RPBE gives grain-boundary diffusion of Ta in the fcc Rh Σ5 (001) twist boundary (remark: the same calculation in r2SCAN missed its lab check; may depend on the cell's width) an activation energy difference relative to bulk diffusion, along the easiest direction of -1.65 eV and a Qgb − Qv + E_seg (minimum over directions, E_seg < 0 for segregation) of -1.82 eV.